RPBE//rev-vdW-DF2 run on SiH3Cl(a) → SiH2Cl(a) + H(a) on Si-terminated t-MoSi2(112) predosed to a coverage of 14.5 F atoms/nm², periodic surface cell of 1.24 square nanometres (remark: the surface itself rearranges; the layer rearranges into a higher form than its reference, and a lower one may exist; the layer has a lower arrangement that the search missed; may include a further rebuilding of the surface) finished: reverse Ea relative to isolated adsorbed products = 1.28 eV
r2SCAN+rVV10//rev-vdW-DF2 run on reaction H2* → 2 H* on Ru(0001) precovered with 1.9 dmbd per nm², 1.59 nm² cell, dmbd: 2,3-dimethylbutadiene (remark: the same calculation in rev-vdW-DF2 missed its lab check on clean surfaces' barriers) finished: reverse Ea relative to isolated adsorbed products = 0.85 eV, energy of the activated complex relative to the reactant in the gas phase = -0.63 eV